Simulation summary

When substitutional Sc on the Si site at the C core of the basal 90° Shockley partial dislocation in SiC (P63mc) (4H polytype, Burgers vector 1/3⟨1-100⟩, line along ⟨11-20⟩, glide plane (0001), core structure: glide set, with the double-period reconstruction, one defect per 12.3 Å of line) is calculated with r2SCAN meta-GGA, the shortest interatomic distance from Sc in the bulk crystal (charge state -1) is 2.11 Å and the Löwdin charge of Sc in the bulk, charge state -1 is 1.06 e.